DFT results

- InP (F-43m) with O on 3.7% of the P sites (7.3×10²⁰ cm⁻³), periodic array of neutral dopants, at the undoped r2SCAN+rVV10 lattice, no spin-orbit coupling: HSE06 on r²SCAN geometries (remark: not checked against measurements; its carriers are neither clearly free nor bound) calculated average energy of the dopant-induced band in the gap above Ev 1.24 eV, calculated minimum energy E_min of the impurity-derived gap states (vs. VBM) 0.32 eV, calculated upper edge of the in-gap impurity band relative to the VBM 1.59 eV, electron occupancy of the impurity band in the bandgap 50 %, projection of the in-gap impurity band onto the O atom 7 %, weight of the in-gap impurity band on the neighbors of O 40 %